{"formula": "BaPtAl2", "sg": "Cmcm", "case": "(001) slab, 3.7 Å film", "xc": "HSE12s", "computed band gap [eV]": 0.00}
{"formula": "IrSn2", "sg": "Fm-3m", "case": "(311) slab, 9.6 Å film", "xc": "hybrid DFT (HSE06)", "computed band gap [eV]": 0.00, "experiment": "bulk IrSn2 (Fm-3m): band gap 0 eV (a metal, no gap)"}
{"formula": "CaRhBi", "sg": "Pnma", "case": "(100) slab, 14.6 Å film", "xc": "DFT (r2SCAN)", "computed band gap [eV]": 0.00}
{"formula": "PdPt2Sb2", "sg": "R-3m", "case": "(11-20) slab, 8.0 Å film", "xc": "hybrid DFT (HSE06)", "computed band gap [eV]": 0.00}